| crystal | symmetry | system | method | remark | result |
|---|---|---|---|---|---|
| CrN | Fm-3m | on the lattice of NbN | PBE | doubtful | DOS within ~0.2 eV of E<sub>F</sub> 0.655 states/eV per atom |
| ordered Mo<sub>0.5</sub>W<sub>0.5</sub>O<sub>3</sub> | P4mm | +1.5% biaxial strain parallel to (001) | HSE06@PBE | - | calculated minimum direct band gap 1.781 eV |
| NaCaHfNbO6 | F-43m | - | LDA | - | calculated minimum direct band gap 2.493 eV |
| Li<sub>2</sub>NiO<sub>2</sub> | Immm | - | PBEsol | - | bulk modulus 106 GPa |
| molybdenum(IV) selenide | - | two-dimensional crystal, +1.5% in-plane biaxial strain | r2SCAN | - | VBM depth below vacuum 5.65 eV |
| ZrTi<sub>3</sub>Si<sub>2</sub>Ge<sub>2</sub> | Pm | -1% biaxial strain parallel to (001) | r2SCAN | - | lattice parameter along the a axis 5.109 Å; b 3.634 Å; cell length c 7.335 Å; crystallographic density D<sub>x</sub> 5.677 g/cm³; mean nearest-neighbour distance 2.524 Å; shortest Ge–neighbor distance in the first coordination shell 2.449 Å |
| YO | F-43m | +1% biaxial strain in the (110) plane | optB88-vdW | - | DOS within ~0.2 eV of E<sub>F</sub> 0.774 states/eV per atom; average band velocity magnitude at E<sub>F</sub> 3.846 10⁵ m/s |
| BaAgBi | P6<sub>3</sub>/mmc | under 0.5 GPa | r2SCAN | without LO-TO splitting | highest-frequency Γ mode without LO–TO splitting 125 cm^-1 |
| K<sub>6</sub>MnO<sub>4</sub> | P6<sub>3</sub>mc | collinear AFM, moments changing sign from one (0001) plane to the next | HSE06 | - | calculated minimum direct band gap 1.581 eV; largest local spin magnetic moment μ<sub>spin</sub> 3.892 μ_B |
| 1T-SnSSe | - | -1.6% biaxial strain parallel to (0001) | PBE+D3(BJ) | - | lattice parameter along the a axis 3.694 Å; cell length c 5.996 Å; crystallographic density D<sub>x</sub> 5.385 g/cm³; mean nearest-neighbour distance 2.626 Å; shortest Se–neighbor distance in the first coordination shell 2.685 Å; longest center-to-vertex distance in the Se coordination polyhedron 2.685 Å |
| L12 Pt<sub>3</sub>Pb | - | - | PBE | - | DOS within ~0.2 eV of E<sub>F</sub> 0.277 states/eV per atom |
| zinc metagermanate | C2/c | ε_[001] = +1.2%, uniaxial | PBE | - | conduction-band effective mass 0.29 m_0 |